DFT results

DFT (PBEsol) gives an SnS-type monolayer of SnGeSeTe (Ge and Se above, Sn and Te below) (in a form with no polar shift, on its own relaxed lattice) (remark: not checked against measurements; the gap closes away from the polar form, so it's sensitive to the k-mesh) an energy referenced to the polar state of 114.29 meV per 4-atom cell. DFT (r2SCAN) predicts that Sn on Hf's site next to Ta on Hf's site in monoclinic HfO2 (P21/c) (net spin 1 μB at charge 0 and 0 μB at charge -1) (remark: one charge is never the lowest (negative U); this method missed its lab check) has an acceptor level (1-/0) above E$_v$ of 3.39 eV and an acceptor level (1-/0) below E$_c$ of 1.20 eV. PBEsol on r2SCAN geometries predicts that Rh at a substitutional site in Os (osmium) (P6$_3$/mmc) (remark: not checked against measurements) has an E$_{sol}$(Rh) vs. bulk Rh of 0.10 eV. PBE0-D3(BJ)//ωB97X-D3(BJ) predicts that the gas-phase dissociative ionization e⁻ + Co(vtms)(CO)(NO) → Co(vtms)(NO) + CO⁺ + 2 e⁻ (vtms: vinyltrimethylsilane) (remark: not checked against measurements) has a reaction threshold energy from thermochemistry at 0 K of 15.40 eV. HSE06-D3(BJ)//r2SCAN+rVV10 predicts that the etch step I2(g) → I (on a further Si) + I (on a further Si), with the surface's Si-Si parted, and Si-H formed (the first reaction of I2 near the Si-Si back bond of (*Si)3SiI) on (111)-oriented silicon in which every top surface atom carries one H atom (1.15 nm² cell) (remark: not checked against measurements) has an E$_{ads}$ of the reactant (negative if bound) of -0.49 eV and a product energy relative to the separated reactants of 0.12 eV. ωB97M-V/SMD//B3LYP-D4 gives the aqueous cleavage of the Si-O bond of Si(OH)3-OAs(OH)2 (a cluster model of arsenic-doped oxide) by HF with H3PO4 (3 further explicit waters, etchant at 1 mol/L, its parts already together, associative path) (remark: this method missed its lab check) a relative Gibbs energy of the post-reaction complex (25 °C, separated reactants as zero) of -1.9 kJ/mol. r2SCAN+rVV10 gives a T-phase (P42/nmc) Hf$_{0.5}$Zr$_{0.5}$O$_2$ (112) film with 8 layers of metal ions and vacuum on both sides (indexed on a 3.6 × 3.6 × 5.2 Å cell, Hf and Zr in alternate planes, with 1 × (O replaced by NH) on each face per 37 Å² cell) (remark: not checked against measurements; it may have no barrier to the lower form; only metastable) an absolute shear surface stress along the 5.06 Å lattice vector of 0.01 N/m. ωB97M-V/SMD//B3LYP-D4 with no outer waters and a literature proton hydration energy gives the aqueous redox couple [CeF₃(H₂O)₅]⁺/[CeF₃(H₂O)₄], written as [CeF₃(H₂O)₅]⁺ + e⁻ ⇌ [CeF₃(H₂O)₄] + H₂O (remark: this method missed its lab check; the method's mean absolute error on like measurements is 0.49 V) a standard reduction potential E° versus the standard hydrogen electrode of 1.09 V. ωB97X-D3(BJ) gives gaseous LaH(iPr)2 (name: hydridodiisopropyllanthanum) a La–H distance (center to ligand) of 2.174 Å, a La–C distance (center to ligand) of 2.459 Å, an angle C-La-C of 122 deg and a ∠C–La–H of 116 deg. DFT (PBEsol) gives Sc:ZrO$_2$ in the antipolar Pbca phase, 12.5 cation% Sc, with compensating V_O on 3.12% of O sites (clamped to the polar phase's (001) plane at -2% biaxial strain, in its own lowest orientation, one quasi-random Zr28Sc4O62 cell) (remark: not checked against measurements; the polar phase is strongly distorted) a ΔE vs. polar Pca21 film of -29.5 meV per formula unit. rev-vdW-DF2 gives the band of the bend of CH bonded to two C and Ru (mixed with the C-C stretch of CH bonded to two C and Ru; the 4th highest in wavenumber of 5 such; one mode per cell) at the reacting site before the step O-Ru(C5H5)* + H2O → O-Ru(OH)* + CpH (earlier: RuCp2 binds at O-H and loses Cp as CpH) on Q³ α-cristobalite SiO$_2$(101) surface (4.9 SiOH nm⁻²) (1.6 nm² cell) (remark: not checked against measurements) an IR intensity per cell with the field normal to the surface of 0.4 km/mol. HSE06 + one-dimensional multiphonon theory gives a Ga atom occupying a Zr lattice site in monoclinic zirconium oxide (P2$_1$/c) (net spin 2 μB at charge +1 and 1 μB at charge 0, in a metastable form at charge 0) (remark: the same atoms are lower as another defect; the carrier changes its orbital on the way; the host also self-traps holes; from an extrapolated curve; such values missed their lab check badly, and real capture can be far faster) a hole-capture cross section of the 0 charge state at 300 K, direct multiphonon process of 1.9e-15 cm², a hole-capture cross section of the 0 charge state at 150 K, direct multiphonon process of 6.4e-16 cm², a hole-capture cross section of the 0 charge state at 450 K, direct multiphonon process of 3.2e-15 cm², a nonradiative hole capture coefficient at 300 K, direct multiphonon emission, for a centre initially in charge state 0 of 1.2e-08 cm³/s and an E$_a$(σ$_p$) near 300 K, q = 0 before capture of 0.04 eV. r2SCAN-D4/SMD//B3LYP-D4 with no outer waters predicts that the reaction [Co(H$_2$O)$_6$]³⁺ + C$_3$H$_3$N$_2$⁻ ⇌ [Co(C$_3$H$_4$N$_2$)(OH)(H$_2$O)$_4$]²⁺ + H$_2$O in aqueous solution (ligand, in any protonation state: imidazole) (remark: the same calculation in ωB97M-V/SMD missed its lab check; the method's mean absolute error on like measurements is 10.1 log units) has a base-10 logarithm of the binding constant K at 25 °C of 34.1. DFT (r2SCAN) gives an In atom (neighbours O at 2.06, 2.19, 2.24 and 2.32 Å; H at 1.73 Å; nearest metal Zn at 2.94 Å; 1.73 Å from the defect) at an O vacancy with one H 4.3 Å away (charge +1; as H on metal; the missing O was bonded to 3 Ga and 1 Zn; the metals nearest to the vacant site are Ga at 2.1 Å, Zn at 2.2 Å, Ga at 2.4 Å, Ga at 2.5 Å and Ga at 3.1 Å) in low-density non-crystalline InGaZnO$_4$ (mass density 5.53 g/cm³) (remark: not checked against measurements; a learned potential made the glass; the structure isn't a minimum in HSE06; without the cell's charged background, about 0.2 eV higher per unit of positive charge; with the core hole its sign may differ) an initial-state contribution to the In 1s binding energy shift from the average over In atoms in the defect-free film of 0.39 eV and an initial-state In 1s core-level binding energy shift relative to the same atom in the defect-free structure of 0.48 eV. DFT (r2SCAN) gives an In atom (bonded to 5 O and 1 H; to 6 O without the defect; 2.08 Å from the defect) at an O vacancy with one H 2.5 Å away (charge -1; as H on metal; the missing O was bonded to 3 In; the metals nearest to the vacant site are In at 1.9 Å, In at 2.2 Å, In at 2.4 Å, In at 2.5 Å and Ga at 3.6 Å) in amorphous In-Ga-Zn-O (In:Ga:Zn = 5:1:6) (remark: such values missed their lab check, which had only other elements; a learned potential made the glass; it may ionize in a larger cell; metals trap two of the electrons, and in HSE06 such forms are almost never as stable as charge +1; includes a lasting rearrangement of the glass) a ¹¹⁵In quadrupolar coupling constant C_Q of 243 MHz and a quadrupole asymmetry parameter η of 0.89. PBEsol + harmonic transition-state theory on rescaled r2SCAN geometries and vibrations gives S diffusing interstitially in PtAl$_2$ (platinum dialuminide) (Fm$\bar{3}$m) (at rest S takes a site of Pt and pushes that atom out) (remark: not checked against measurements; the lowest interstitial has a host atom off its site, which may take a high barrier to reach; in the undisturbed crystal it would dissolve less, bind to vacancies much more strongly and perhaps move faster) a log10 diffusivity (m²/s, T = 100 °C) of -38.3, a log10 diffusivity (m²/s, T = 400 °C) of -24.3, a log10 diffusivity (m²/s, T = 800 °C) of -17.9, a diffusion E$_a$ (local Arrhenius slope, 400 °C) of 2.32 eV and a log10 of the diffusion pre-exponential factor D$_0$ (m²/s) at 400 °C of -7.0. ωB97M-V/SMD//B3LYP-D4 gives the first transition state in the aqueous cleavage of the In-N bond of In(OH)2(H2O)-NHIn(OH)2(H2O) (a cluster model of InN) by HF with H3O⁺ (3 further explicit waters, etchant at 1 mol/L, its parts already together, a path on which the metal first binds the new group; at this point: In-F forms) a WBI(In–N_leaving) of 0.50 and a WBI(In–F, forming) of 0.13. RPBE//rev-vdW-DF2 predicts that atomic hydrogen on Ru(10$\bar{1}$5) with a preadsorbed 1,3-CHD coverage of 1.8 nm⁻² (1.69 nm² cell, chd: 1,3-cyclohexadiene) (remark: the same calculation in rev-vdW-DF2 missed its lab check on clean surfaces) has a formation energy with H$_2$(g) as the reference state of -0.49 eV. unimolecular rate theory on ωB97M(2)//PBE0-D3(BJ) predicts that gaseous CH2CCHNCH2 (10 Pa in 100 Pa of N2) (remark: the same calculation in ωB97M-V missed its lab check on main-group rates; faster routes may be missing) has a log10(k$_{max}$ / s⁻¹) for total one-step unimolecular decomposition at 100 °C, with k$_{max}$ an upper bound of -19.0, a log10(k$_{max}$ / s⁻¹) for total one-step unimolecular decomposition at 200 °C, with k$_{max}$ an upper bound of -11.2, a log10(k$_{max}$ / s⁻¹) for total one-step unimolecular decomposition at 300 °C, with k$_{max}$ an upper bound of -6.4, a log10(k$_{max}$ / s⁻¹) for total one-step unimolecular decomposition at 400 °C, with k$_{max}$ an upper bound of -3.1 and a conservative (lower-bound) decomposition temperature, total one-step unimolecular rate of 0.01 s⁻¹ of 445 °C. harmonic transition-state theory on r2SCAN+rVV10//rev-vdW-DF2 predicts that on-surface decomposition of Al(N(CH$_3$)$_2$)3Cl* to Al(N(CH$_3$)$_2$)2Cl* and N(CH$_3$)$_2$* on the Al-terminated D023 ZrAl$_3$(110) slab (remark: the same calculation in rev-vdW-DF2 missed its lab check on barriers) has a log10(k$_1$/s⁻¹), forward step, T = 200 °C of 9.0, a log10(k$_1$/s⁻¹), forward step, T = 300 °C of 9.7, a log10(k$_1$/s⁻¹), forward step, T = 400 °C of 10.1 and a log10 of the site-normalized backward rate constant in s⁻¹ at unit coverages, 300 °C of -2.4. RPBE on r2SCAN geometries gives In diffusion via vacancies in RuSi (ruthenium monosilicide) (Pm$\bar{3}$m) (on Ru's site, paired with a vacancy of Ru) (remark: not checked against measurements; may not be converged with the cell's size) a solute–vacancy binding energy (positive = attractive) of 0.39 eV. r2SCAN+rVV10 gives the band of the Mo-Cl stretch of Cl bonded to Mo (the lower in wavenumber of 2 such; one mode per cell) at the reacting site after the step O-MoCl4* + H2O → O-MoCl3(OH)* + HCl (earlier: MoCl5 binds at O-H and loses Cl as HCl) on hydroxylated α-Al$_2$O$_3$(0001) with a bridging OH density of 15.3 nm⁻² (1.4 nm² cell) (remark: not checked against measurements; the product may have lower forms; less sure, as it couples to atoms that were held) an IR intensity per cell with the field normal to the surface of 1.2 km/mol. RPBE-D3//r2SCAN+rVV10 gives MoO$_2$Cl$_2$ adsorbed on AlN(10$\bar{1}$0) with one OH on each top Al and one H on each top N (coverage 1.08 per nm², intact) (remark: not checked against measurements; the surface is metastable, as it has a lower form) an adsorption energy (negative if bound) of -1.26 eV. DFT (r2SCAN) predicts that F at an interstitial site paired with F at an interstitial site in alpha-germanium (at the measured lattice, charge 0, C2h symmetry, atom: one of the defect's two F, with 2 Ge and 1 F as neighbours) (remark: the cell may be too small) has a largest eigenvalue of the on-site force-constant matrix (all other atoms held fixed) of 7.93 eV/Å², an on-site force constant along the intermediate principal axis (all other atoms fixed) of 7.68 eV/Å² and a smallest eigenvalue of the on-site force-constant matrix with all other atoms held fixed of 1.02 eV/Å².